Simulation summary

MgZn3S3Te (#31); HSE06; density 4.056 g/cm³; mean distance to the nearest neighbour 2.407 Å; lattice constant a 8.048 Å; lattice constant b 6.892 Å; lattice constant c 6.558 Å; mean distance from the Zn site to its 4 nearest neighbours 2.434 Å
Ru2Rh2Co (#71); r²SCAN (remark: without LO-TO splitting); highest zone-center phonon 238 cm-1
Pb3Zn2Te5 (#160); HISS+SOC; calculated smallest direct gap 0.953 eV
In3Si2Bi2 (C2/m); PBEsol; formation energy 0.19 eV/atom